Calculated properties

formula & case & theory & remark & ΔBE(Zn 2p3/2) vs. the substrate peak [eV] \\
\hline
hydroxylated (0001) surface of wurtzite ZnO with 5.6 bridging OH groups per nm² & surface Zn atom (bonded to 3 O, and to C of the adsorbate; 1.0 Å below the adsorbate-free surface's top heavy atom) beside reacted AlMe3 (split into C2H6Al (on O) and CH3 (on Zn)), coverage 0.92 per nm² & PBEsol ΔSCF on r2SCAN+rVV10 geometries & its lab check passed, but had no case like this; the slab has an unscreened polarization field; the slab's own field lowers the top's lines by roughly 0.2 eV against the substrate's; other products may be lower & -0.29 \\